compound; functional; remark; result
AlAs/AlP heterojunction, strained to AlP (001); HSE06 with spin–orbit coupling; -; "conduction-band offset (AlP minus AlAs) -0.125 eV; valence-band offset (AlAs minus AlP) 0.709 eV; theoretical energy gap of AlAs 1.67 eV; theoretical energy gap of AlP 2.25 eV"
Ge/Si0.84375Ge0.15625 heterojunction, strained to Ge (110); HSE06 with spin–orbit coupling; -; "conduction-band offset (Si0.84375Ge0.15625 minus Ge) -0.362 eV; valence-band offset (Ge minus Si0.84375Ge0.15625) 0.476 eV; theoretical energy gap of Ge 0.716 eV; theoretical energy gap of Si0.84375Ge0.15625 0.830 eV"
GaSb/Al0.1875Ga0.8125Sb heterojunction, strained to GaSb (001); HSE06 with spin–orbit coupling; -; "conduction-band offset (Al0.1875Ga0.8125Sb minus GaSb) 0.127 eV; valence-band offset (GaSb minus Al0.1875Ga0.8125Sb) 0.0837 eV; theoretical energy gap of GaSb 0.589 eV; theoretical energy gap of Al0.1875Ga0.8125Sb 0.800 eV"
Al0.8125Ga0.1875Sb/Al0.1875Ga0.8125Sb heterojunction, strained to AlSb (001); HSE06 with spin–orbit coupling; -; "conduction-band offset (Al0.1875Ga0.8125Sb minus Al0.8125Ga0.1875Sb) -0.422 eV; valence-band offset (Al0.8125Ga0.1875Sb minus Al0.1875Ga0.8125Sb) -0.317 eV; theoretical energy gap of Al0.8125Ga0.1875Sb 1.43 eV; theoretical energy gap of Al0.1875Ga0.8125Sb 0.691 eV"
Cd0.1875Mg0.8125Te/Hg0.6875Cd0.125Mg0.1875S0.0625Te0.9375 on CdTe(001); HSE06 with spin–orbit coupling; -; "conduction-band offset (Hg0.6875Cd0.125Mg0.1875S0.0625Te0.9375 minus Cd0.1875Mg0.8125Te) -1.50 eV; valence-band offset (Cd0.1875Mg0.8125Te minus Hg0.6875Cd0.125Mg0.1875S0.0625Te0.9375) -0.708 eV; theoretical energy gap of Cd0.1875Mg0.8125Te 2.54 eV; theoretical energy gap of Hg0.6875Cd0.125Mg0.1875S0.0625Te0.9375 0.333 eV"
InAs0.375P0.0625Sb0.5625/In0.1875Ga0.8125Sb heterojunction, strained to In0.375Ga0.625Sb (001); HSE06 with spin–orbit coupling; -; "conduction-band offset (In0.1875Ga0.8125Sb minus InAs0.375P0.0625Sb0.5625) 0.350 eV; valence-band offset (InAs0.375P0.0625Sb0.5625 minus In0.1875Ga0.8125Sb) -0.209 eV; theoretical energy gap of InAs0.375P0.0625Sb0.5625 0.0679 eV; theoretical energy gap of In0.1875Ga0.8125Sb 0.209 eV"
Hg0.5Cd0.5Te/InSb heterojunction, strained to InSb (110); HSE06 with spin–orbit coupling; this method failed a lab check: barrier for electrons; conduction-band offset (InSb minus Hg0.5Cd0.5Te) 0.0250 eV
Al0.125Ga0.875N/In0.125Al0.375Ga0.5N heterojunction, strained to GaN (0001); HSE06 with spin–orbit coupling; -; "conduction-band offset (In0.125Al0.375Ga0.5N minus Al0.125Ga0.875N) -0.102 eV; theoretical energy gap of Al0.125Ga0.875N 3.47 eV"
GaAs/Al0.4375Ga0.5625As0.1875P0.8125 heterojunction, strained to GaAs (001); HSE06 with spin–orbit coupling; -; "conduction-band offset (Al0.4375Ga0.5625As0.1875P0.8125 minus GaAs) 0.0145 eV; valence-band offset (GaAs minus Al0.4375Ga0.5625As0.1875P0.8125) 0.486 eV; theoretical energy gap of GaAs 1.30 eV; theoretical energy gap of Al0.4375Ga0.5625As0.1875P0.8125 1.80 eV"
In0.5625Ga0.4375As/In0.25Al0.25Ga0.5As0.875P0.125 heterojunction, strained to In0.25Al0.75As (001); HSE06 with spin–orbit coupling; -; "conduction-band offset (In0.25Al0.25Ga0.5As0.875P0.125 minus In0.5625Ga0.4375As) 0.485 eV; valence-band offset (In0.5625Ga0.4375As minus In0.25Al0.25Ga0.5As0.875P0.125) 0.264 eV; theoretical energy gap of In0.5625Ga0.4375As 0.644 eV; theoretical energy gap of In0.25Al0.25Ga0.5As0.875P0.125 1.39 eV"
In0.375Al0.625As/In0.9375Ga0.0625As0.4375P0.5625 heterojunction, strained to InAs0.1875P0.8125 (001); HSE06 with spin–orbit coupling; -; "conduction-band offset (In0.9375Ga0.0625As0.4375P0.5625 minus In0.375Al0.625As) -0.585 eV; valence-band offset (In0.375Al0.625As minus In0.9375Ga0.0625As0.4375P0.5625) -0.0356 eV; theoretical energy gap of In0.375Al0.625As 1.53 eV; theoretical energy gap of In0.9375Ga0.0625As0.4375P0.5625 0.913 eV"
In0.1875Al0.75Ga0.0625As/GaAs0.9375Sb0.0625 heterojunction, strained to GaAs (001); HSE06 with spin–orbit coupling; -; "conduction-band offset (GaAs0.9375Sb0.0625 minus In0.1875Al0.75Ga0.0625As) -0.232 eV; valence-band offset (In0.1875Al0.75Ga0.0625As minus GaAs0.9375Sb0.0625) -0.475 eV; theoretical energy gap of In0.1875Al0.75Ga0.0625As 1.84 eV; theoretical energy gap of GaAs0.9375Sb0.0625 1.13 eV"
In0.0625Al0.9375As0.25Sb0.75/GaSb on GaSb(110); HSE06 with spin–orbit coupling; -; "conduction-band offset (GaSb minus In0.0625Al0.9375As0.25Sb0.75) -0.361 eV; valence-band offset (In0.0625Al0.9375As0.25Sb0.75 minus GaSb) -0.531 eV; theoretical energy gap of In0.0625Al0.9375As0.25Sb0.75 1.49 eV; theoretical energy gap of GaSb 0.593 eV"
β-Al0.25Ga1.75O3/β-AlGaO3 on β-Al0.25Ga1.75O3(−201); a dielectric-dependent hybrid with spin–orbit coupling; -; "conduction-band offset (β-AlGaO3 minus β-Al0.25Ga1.75O3) 0.712 eV; theoretical energy gap of β-Al0.25Ga1.75O3 5.31 eV; theoretical energy gap of β-AlGaO3 6.14 eV"
AlAs0.1875P0.8125/AlP on AlAs0.1875P0.8125(001); HSE06 with spin–orbit coupling; -; "conduction-band offset (AlP minus AlAs0.1875P0.8125) -0.0741 eV; valence-band offset (AlAs0.1875P0.8125 minus AlP) 0.111 eV; theoretical energy gap of AlAs0.1875P0.8125 2.15 eV; theoretical energy gap of AlP 2.18 eV"
Al0.125Ga0.875As/In0.1875Ga0.8125As heterojunction, strained to GaAs (001); HSE06 with spin–orbit coupling; -; "conduction-band offset (In0.1875Ga0.8125As minus Al0.125Ga0.875As) -0.255 eV; valence-band offset (Al0.125Ga0.875As minus In0.1875Ga0.8125As) -0.149 eV; theoretical energy gap of Al0.125Ga0.875As 1.44 eV; theoretical energy gap of In0.1875Ga0.8125As 1.03 eV"
Hg0.3125Cd0.6875Se/Hg0.6875Cd0.3125Se heterojunction, strained to Zn0.25Cd0.75Se (001); HSE06 with spin–orbit coupling; -; "conduction-band offset (Hg0.6875Cd0.3125Se minus Hg0.3125Cd0.6875Se) -0.425 eV; valence-band offset (Hg0.3125Cd0.6875Se minus Hg0.6875Cd0.3125Se) -0.197 eV; theoretical energy gap of Hg0.3125Cd0.6875Se 0.769 eV; theoretical energy gap of Hg0.6875Cd0.3125Se 0.147 eV"
Al0.1875Ga0.8125N/Al0.3125Ga0.6875N heterojunction, strained to Al0.1875Ga0.8125N (10−10); HSE06 with spin–orbit coupling; -; "conduction-band offset (Al0.3125Ga0.6875N minus Al0.1875Ga0.8125N) 0.120 eV; theoretical energy gap of Al0.1875Ga0.8125N 3.62 eV; theoretical energy gap of Al0.3125Ga0.6875N 3.82 eV"
In0.125Al0.875As/GaSb on InAs0.0625P0.9375(001); HSE06 with spin–orbit coupling; -; "conduction-band offset (GaSb minus In0.125Al0.875As) 0.196 eV; valence-band offset (In0.125Al0.875As minus GaSb) -1.20 eV; theoretical energy gap of In0.125Al0.875As 1.66 eV; theoretical energy gap of GaSb 0.658 eV"
Zn0.875Cd0.125Se/Zn0.75Cd0.1875Mg0.0625Se heterojunction, strained to Zn0.875Cd0.125Se (001); HSE06 with spin–orbit coupling; -; "conduction-band offset (Zn0.75Cd0.1875Mg0.0625Se minus Zn0.875Cd0.125Se) -0.0641 eV; valence-band offset (Zn0.875Cd0.125Se minus Zn0.75Cd0.1875Mg0.0625Se) 0.0451 eV; theoretical energy gap of Zn0.875Cd0.125Se 2.14 eV; theoretical energy gap of Zn0.75Cd0.1875Mg0.0625Se 2.12 eV"
InAs0.6875Sb0.3125/In0.75Ga0.25As0.5625Sb0.4375 heterojunction, strained to InAs0.6875Sb0.3125 (110); HSE06 with spin–orbit coupling; a layer has next to no gap; "conduction-band offset (In0.75Ga0.25As0.5625Sb0.4375 minus InAs0.6875Sb0.3125) 0.113 eV; valence-band offset (InAs0.6875Sb0.3125 minus In0.75Ga0.25As0.5625Sb0.4375) -0.0766 eV; theoretical energy gap of InAs0.6875Sb0.3125 0.000237 eV; theoretical energy gap of In0.75Ga0.25As0.5625Sb0.4375 0.0366 eV"
In0.3125Al0.6875P/GaAs0.8125P0.1875 heterojunction, strained to GaAs (001); HSE06 with spin–orbit coupling; -; "conduction-band offset (GaAs0.8125P0.1875 minus In0.3125Al0.6875P) 0.102 eV; valence-band offset (In0.3125Al0.6875P minus GaAs0.8125P0.1875) -0.729 eV; theoretical energy gap of In0.3125Al0.6875P 2.09 eV; theoretical energy gap of GaAs0.8125P0.1875 1.46 eV"
PbSnO3/Sr0.5Ca0.5SnO3 heterojunction, strained to Sr0.5Ca0.5Zr0.25Sn0.75O3 (001); a dielectric-dependent hybrid with spin–orbit coupling; this method failed a lab check: barrier for electrons; conduction-band offset (Sr0.5Ca0.5SnO3 minus PbSnO3) 0.212 eV
GaAs/In0.3125Al0.5625Ga0.125P heterojunction, strained to GaAs (110); HSE06 with spin–orbit coupling; -; "conduction-band offset (In0.3125Al0.5625Ga0.125P minus GaAs) 0.116 eV; valence-band offset (GaAs minus In0.3125Al0.5625Ga0.125P) 0.750 eV; theoretical energy gap of GaAs 1.30 eV; theoretical energy gap of In0.3125Al0.5625Ga0.125P 2.17 eV"
In0.5625Al0.0625Ga0.375P/In0.375Ga0.625P heterojunction, strained to In0.125Ga0.875P (001); HSE06 with spin–orbit coupling; -; "conduction-band offset (In0.375Ga0.625P minus In0.5625Al0.0625Ga0.375P) 0.0671 eV; valence-band offset (In0.5625Al0.0625Ga0.375P minus In0.375Ga0.625P) 0.0207 eV; theoretical energy gap of In0.5625Al0.0625Ga0.375P 1.96 eV; theoretical energy gap of In0.375Ga0.625P 2.05 eV"
Zn0.5Cd0.5Se/Cd0.375Mg0.625S0.25Se0.375Te0.375 heterojunction, strained to InP (001); HSE06 with spin–orbit coupling; -; "conduction-band offset (Cd0.375Mg0.625S0.25Se0.375Te0.375 minus Zn0.5Cd0.5Se) 0.489 eV; valence-band offset (Zn0.5Cd0.5Se minus Cd0.375Mg0.625S0.25Se0.375Te0.375) -0.305 eV; theoretical energy gap of Zn0.5Cd0.5Se 1.75 eV; theoretical energy gap of Cd0.375Mg0.625S0.25Se0.375Te0.375 1.94 eV"
Zn0.5625Cd0.4375Se/Zn0.9375Mg0.0625S0.1875Se0.8125 on GaAs(001); HSE06 with spin–orbit coupling; -; "conduction-band offset (Zn0.9375Mg0.0625S0.1875Se0.8125 minus Zn0.5625Cd0.4375Se) 0.467 eV; valence-band offset (Zn0.5625Cd0.4375Se minus Zn0.9375Mg0.0625S0.1875Se0.8125) 0.239 eV; theoretical energy gap of Zn0.5625Cd0.4375Se 1.76 eV; theoretical energy gap of Zn0.9375Mg0.0625S0.1875Se0.8125 2.47 eV"
Si0.46875Ge0.40625Sn0.125/Si0.03125Ge0.96875 heterojunction, strained to Ge (001); HSE06 with spin–orbit coupling; -; "conduction-band offset (Si0.03125Ge0.96875 minus Si0.46875Ge0.40625Sn0.125) 0.119 eV; valence-band offset (Si0.46875Ge0.40625Sn0.125 minus Si0.03125Ge0.96875) -0.176 eV; theoretical energy gap of Si0.46875Ge0.40625Sn0.125 0.790 eV; theoretical energy gap of Si0.03125Ge0.96875 0.733 eV"
In0.625Ga0.375As0.5625Sb0.4375/GaSb heterojunction, strained to InAs (110); HSE06 with spin–orbit coupling; -; "conduction-band offset (GaSb minus In0.625Ga0.375As0.5625Sb0.4375) 0.633 eV; valence-band offset (In0.625Ga0.375As0.5625Sb0.4375 minus GaSb) -0.245 eV; theoretical energy gap of In0.625Ga0.375As0.5625Sb0.4375 0.232 eV; theoretical energy gap of GaSb 0.619 eV"
β-In0.25Ga1.75O3/β-Al0.5In0.25Ga1.25O3 heterojunction, strained to β-Al0.5In0.5GaO3 (001); a dielectric-dependent hybrid with spin–orbit coupling; -; "conduction-band offset (β-Al0.5In0.25Ga1.25O3 minus β-In0.25Ga1.75O3) 0.324 eV; theoretical energy gap of β-In0.25Ga1.75O3 4.66 eV; theoretical energy gap of β-Al0.5In0.25Ga1.25O3 4.90 eV"
In0.5Al0.5As/In0.6875Ga0.3125As0.5625P0.4375 heterojunction, strained to InP (001); HSE06 with spin–orbit coupling; -; "conduction-band offset (In0.6875Ga0.3125As0.5625P0.4375 minus In0.5Al0.5As) -0.420 eV; valence-band offset (In0.5Al0.5As minus In0.6875Ga0.3125As0.5625P0.4375) -0.125 eV; theoretical energy gap of In0.5Al0.5As 1.43 eV; theoretical energy gap of In0.6875Ga0.3125As0.5625P0.4375 0.884 eV"
Si0.625Ge0.34375Sn0.03125/Si0.90625Sn0.09375 heterojunction, strained to Si (001); HSE06 with spin–orbit coupling; -; "conduction-band offset (Si0.90625Sn0.09375 minus Si0.625Ge0.34375Sn0.03125) -0.133 eV; valence-band offset (Si0.625Ge0.34375Sn0.03125 minus Si0.90625Sn0.09375) 0.0734 eV; theoretical energy gap of Si0.625Ge0.34375Sn0.03125 0.753 eV; theoretical energy gap of Si0.90625Sn0.09375 0.693 eV"